At the DFT (LDA) level, the (11-20) surface of NiAs-type AlP (P63/mmc) (7.2 Å film) (remark: doubtful) shows a work function of 5.8 eV. According to MS-B86bl, a (001) film of HfGe (about 10 Å thick) has a work function of 3.4 eV. According to r2SCAN+D3(BJ), a 2D slab of ZnSnO3 (zinc metastannate) (R3m) (3 layers) (remark: doubtful) has a work function of 5.3 eV. According to DFT (LDA), LaRhGe (110) (C2/m) (8.2 Å film) has a work function of 4.2 eV. According to DFT (r2SCAN), Zr2RuGa3 (10-10) (P63/mmc) (4.5 Å film) has a work function of 3.5 eV. According to hybrid DFT (HSE06), ScTi3 (001) (Pmmn) (15.7 Å film) has a work function of 3.4 eV. According to DFT (LDA), the (100) surface of InBi (indium bismuthide) (P4/nmm) (4.9 Å film) (remark: doubtful) has a work function of 4.3 eV. According to HSE12s, a 2D slab of NbGeTe4 (Cmc21) (2 layers) has a work function of 4.7 eV. According to DFT (r2SCAN), TiMnFePt (110) (F-43m) (6.4 Å film) (remark: doubtful) has a work function of 4.4 eV. According to hybrid DFT (HSE06), RhAl6Ge2 (10-10) (P-62m) (11.6 Å film) has a work function of 3.7 eV. According to DFT (LDA), YZn4Ga2 (110) (Cmmm) (3.9 Å film) (remark: doubtful) has a work function of 4.2 eV. At the DFT (PBEsol) level, the (001) surface of Zr4Al (I4/m) (8.5 Å film) shows a work function of 3.8 eV. At the optB88-vdW level, a (10-11) slab of Au3SnBi3 (about 14 Å thick (on the ordered crystal's own axes)) shows a work function of 4.2 eV. At the MS-B86bl level, Au3In2Sn (010) (P21/m) (5.8 Å film) shows a work function of 4.2 eV. At the DFT (LDA) level, Hf2Zn3 (001) (Cmcm) (8.4 Å film) shows a work function of 4.5 eV. According to hybrid DFT (HSE06), the (100) surface of CaPdAgSi2 (I-4m2) (6.3 Å film) has a work function of 4.2 eV. At the hybrid DFT (HSE06) level, the (10-10) surface of NbCoP (P-62m) (5.2 Å film) shows a work function of 3.9 eV. At the DFT (r2SCAN) level, Ta5Mo3 (110) (P4/mmm) (11.4 Å film) shows a work function of 4.7 eV. At the HSE12 level, the (11-20) surface of Ti2Ru4PtAl3 (R3m) (6.4 Å film) shows a work function of 4.6 eV. According to rev-vdW-DF2, Ta4GeSi (101) (P4/mcc) (5.9 Å film) has a work function of 4.2 eV. At the DFT (r2SCAN) level, Ca3PtAl3Sn2 (10-10) (P-62m) (6.3 Å film) shows a work function of 3.6 eV. At the hybrid DFT (HSE06) level, WMn2Si (110) (Fm-3m) (8.1 Å film) (remark: doubtful) shows a work function of 4.7 eV. At the DFT (r2SCAN) level, Ni2Cu3Al3 (10-10) (P-62m) (16.8 Å film) shows a work function of 4.6 eV. According to HSEsol, Ti5C4O (001) (Immm) (7.6 Å film) has a work function of 3.6 eV. At the DFT (PBEsol) level, TaNb2Mo5 (100) (I4/mmm) (11.2 Å film) shows a work function of 4.6 eV. According to vdW-DF-C09, the (010) surface of BaMg5Pt2 (Immm) (4.1 Å film) has a work function of 2.5 eV. At the hybrid DFT (HSE06) level, Ta11Ru (001) (Immm) (13.7 Å film) shows a work function of 4.9 eV. According to vdW-DF3-opt1, Hf4AlC2Se (11-20) (P-6m2) (8.3 Å film) has a work function of 3.6 eV. According to SOGGA, Sr6Pt2Au (11-20) (P-31m) (7.4 Å film) has a work function of 2.5 eV. According to hybrid DFT (HSE06), ZrWMoN2 (010) (Cc) (10.4 Å film) has a work function of 3.2 eV. At the hybrid DFT (HSE06) level, HfZrAg2 (110) (P4mm) (9.7 Å film) shows a work function of 4.3 eV. According to vdW-DF3-opt1, a 2D slab of HfNb2Te6 (C2/m) (2 layers) has a work function of 5.0 eV.